DFT results

## TlPa3O8 (0001) surface (space group P-3m1, no. 164)
r2SCAN+rVV10 results
ionization potential: 5.38 eV

## Sn2Ir3O10 (space group Cmmm, no. 65)
r2SCAN meta-GGA results
modulus of rigidity (G): 101 GPa
Young's modulus: 268 GPa